Calculated properties

Within r2SCAN with HSE06 band edges, interstitial Ba in Ba3Al4O9 [P-1] (in the growth that favours it most) (remark: further charges may be stable) is found to have a charge-state +2 formation energy (EF at the VB maximum) of -5.74 eV.

The (001) surface of CaSi(PO4)2 [C2/m] (ending in half a plane of Ca over O) was studied in DFT (r2SCAN), where its average surface stress (fxx + fyy)/2 (positive in tension) equals -0.4 N/m.

Within DFT (r2SCAN), Zr2Nb2C3 [C2/m, No. 12] is found to have a cell volume per atom of 13.8 Å^3/atom.

Within r2SCAN+rVV10 with HSE06 band edges, N on Se's site in InSiSe3 [C2/m] (site 4i at 0.14 0 0.92, in the growth that favours it most) is found to have a charge-state +1 formation energy (EF at the VB maximum) of 2.63 eV, a charge-state 0 formation energy (EF at the VB maximum) of 2.72 eV and a charge-state -1 formation energy (EF at the VB maximum) of 2.95 eV.

Within DFT (r2SCAN), the (100) face of Tm3Al2 [P42/mnm, No. 136] (2 Al termination above Tm) is found to have an E_vac − EF of 3.56 eV.

Tm replacing Ba in Ba4Nb2O9 [P63/m, No. 176] (crystallographic site 4f, x/a = 1/3, y/b = 2/3, z/c = 0.14) was studied in r2SCAN with HSE06 band edges, where its N_unpaired (excluding 4f, q = +1) equals 0.00, its N_unpaired (excluding 4f, q = 0) equals 1 and its N_unpaired (excluding 4f, q = -1) equals 0.00.

Within r2SCAN with HSE06 band edges, N replacing O in Sr3Al3Ge2SbO14 [P321, No. 150] (Wyckoff position 6g (0.16, 0.7, 0.33)) is found to have a no. of unpaired electrons for defect charge +3 of 0.00, a no. of unpaired electrons for defect charge +2 of 1, a no. of unpaired electrons for defect charge +1 of 0.00, a no. of unpaired electrons for defect charge 0 of 1 and a no. of unpaired electrons for defect charge -1 of 0.00.

The (110) face of K2Nd(NO3)5·2H2O [Fdd2, No. 43] (O (out of O3H) termination above O, NO (out of NO2), half a layer of N, O (out of NO2), OH, O2H, K, NO2, O2H (out of O3H) and O2H, from the bulk band edges) was studied in DFT (r2SCAN) (remark: 4f levels left out), where its ionisation energy equals 7.67 eV.

Sb vacancy in Ba2DySbO6 [Fm-3m] was studied in r2SCAN with HSE06 band edges, where its ZPL energy for electron capture by the -1 charge state equals 3.05 eV, its lattice relaxation energy for electron capture by the -1 charge state equals 2.85 eV, its average phonon energy for electron capture in charge state -1 equals 40 meV, its lower bound on the Huang–Rhys factor S for electron capture in charge state -1 equals 70.6 and its classical barrier for nonradiative electron capture in the -1 charge state equals 0.00 eV.

The (110) face of Ca2Rh3O8 [C2/m, No. 12] (O termination above O and Ca) was studied in DFT (r2SCAN), where its average surface stress (fxx + fyy)/2 (positive in tension) equals 0.9 N/m.

The (101) surface of Zr2Ni2GaBi [I-42d] (ending in Ni over ZrBi, Ni and ZrGa, from the bulk band edges) was studied in hybrid DFT (HSE06), where its ionisation energy equals 4.26 eV.

Within r2SCAN with HSE06 band edges, Cr on Al's site in wurtzite AlN [P63mc] (in the growth that favours it most) is found to have a formation energy (EF = Eg/2) of 1.72 eV.